Computed values

cubic Ag₃AsO₄ [P4̄3n]
functional: PBEsol
electronic DOS in a window of about ±0.4 eV centered on the Fermi energy: 0.322 states/eV per atom

tetragonal HfTi₂Fe [P4/mmm]
functional: LDA
remark: without LO-TO splitting
ω_max(Γ): 287 cm⁻¹

hexagonal InGaSe₂ [P6₃mc]
functional: LDA
lowest optical phonon frequency at Γ (imaginary shown as negative): 18.55 cm⁻¹

In4GaBi5 [I-4m2]
functional: WC
remark: doubtful
electronic DOS in a window of about ±0.2 eV centered on the Fermi energy: 0.130 states/eV per atom